Calculated properties

r2SCAN ΔSCF on r2SCAN+rVV10 geometries gives a surface Al atom (bonded to 5 O, and to S of the adsorbate; 2.0 Å below the adsorbate-free surface's top heavy atom) beside intact adsorbed HexSH on amorphous Al2O3 surface with OH at an areal density of 7.2 nm⁻² (coverage 0.45 per nm²) (remark: its lab check passed, but had no case like this; one small patch, and a learned potential made the glass; the surface is metastable, as it has a lower form; its calibration, in a metal, may not carry over) a core-level Al 2p3/2 binding energy (from the vacuum level of the adsorbate-free surface, calibrated to one measured line) of 79.75 eV.